DFT results

## bare Ru(0001) slab, reaction Hf(NMe2)4 → C8H23HfN4* + H* (by C-H scission; Hf(NMe2)4 = tetrakis(dimethylamido)hafnium) at a full inhibitor layer of N,N-dimethylaniline (bound by PhNMe2 → C8H10N* + ½ H2; 1.9 per nm²), less one molecule per cell,, surface cell area 1.57 nm²
rev-vdW-DF2//r2SCAN+rVV10 results
remark: not checked against measurements
transition-state energy relative to the separated reactants: -1.49 eV
activation energy from the adsorbed state: 0.36 eV
shift of the transition-state energy by the inhibitor, inhibited less uninhibited surface, each at its best site: 1.35 eV
reaction energy to the adsorbed products, relative to the separated reactants: -2.10 eV

## Ni(CO)$_4$ adsorbate on Ni-terminated δ-Ni$_2$Si(100) (lattice axes b < a < c)
RPBE//rev-vdW-DF2 results
remark: the same calculation in rev-vdW-DF2 missed its lab check on binding energies; some starts fell apart, so it may be short-lived
ΔG$_{ads}$ (harmonic approximation, 200 °C, 10 Pa): 0.31 eV
ΔG$_{ads}$ (harmonic approximation, 300 °C, 10 Pa): 0.57 eV
ΔG$_{ads}$ (harmonic approximation, 400 °C, 10 Pa): 0.82 eV

## non-crystalline In–Ga–Zn oxide with [In]:[Ga]:[Zn] = 5:1:3, Ga atom (bonded to 4 O; 2.98 Å from the defect) at interstitial H (charge +1; as a hydroxyl; nearest metals Zn at 2.4 Å, In at 2.7 Å, Ga at 2.8 Å, In at 2.8 Å and Zn at 3.0 Å)
LAK on r2SCAN geometries results
remark: such values missed their lab check; a learned potential made the glass
gallium-71 quadrupolar coupling C_Q: -13.0 MHz

## CCCCC* → CCC* + C2* reaction on silicon-terminated IrSi(011) (axes b < a < c)
RPBE//rev-vdW-DF2 results
intrinsic activation energy of the surface step, from the adsorbed reactant: 1.47 eV

## monoclinic hafnium dioxide (P2$_1$/c, #14), interstitial C (C$_{i}$), charge +3, spin 1/2, about C1 symmetry, nucleus: O with 1 C at 1.36 Å and 3 Hf at 2.19 to 2.33 Å, 1.36 Å from the atom with the most spin
PBEsol on HSE06 geometries results
remark: this charge is never the stable one
isotropic ¹⁷O HFCC: -29.5 MHz
axial component of the ¹⁷O hyperfine tensor, (A∥ − A$_{iso}$)/2: -17.3 MHz
¹⁷O quadrupolar coupling constant C$_Q$: -7.02 MHz
spin-up minus spin-down electron count in the atom's Voronoi cell: 0.100 electrons

## gallium(III) nitride, interstitial Ti (Ti$_{i}$), charge +1, spin 3/2, about C3v symmetry, nucleus: Ti with 6 N at 2.18 to 2.38 Å and 6 Ga at 2.34 to 2.56 Å, part of the defect and with the most spin
r2SCAN on HSE06 geometries results
remark: transition-metal guests' couplings missed their lab check; the ground state is unsure; much of the isotropic part may be the PAW potential's error; the orbital term is left out, and may be large; in a test radical the isotropic part was over 25% off the all-electron value
isotropic hyperfine parameter a for ⁴⁷Ti: 8.98 MHz

## gas-phase reaction SeH(iBu) → SeH2 + Me2C=CH2
CCSD(T)//PBE0-D3(BJ) results
remark: not checked against measurements
ΔrH(298 K): 67.0 kJ/mol

## amorphous InGaZnO4, In atom (neighbours O at 2.12, 2.14, 2.21 and 2.31 Å; H at 1.80 Å; nearest metal In at 3.14 Å; 1.8 Å from the defect) at an O vacancy holding one H (charge -1; as H on metal; the missing O was bonded to 2 In and 2 Zn; nearest metals In at 2.0 Å, Zn at 2.0 Å, In at 2.5 Å, Zn at 2.8 Å and Ga at 3.6 Å)
r2SCAN ΔSCF results
remark: not checked against measurements; a learned potential made the glass; it may ionize in a larger cell; metals trap two of the electrons, and in HSE06 such forms are almost never as stable as charge +1; without the cell's charged background, about 0.2 eV higher per unit of positive charge
In 3d XPS binding energy shift vs. the mean over In atoms in the defect-free film: 0.34 eV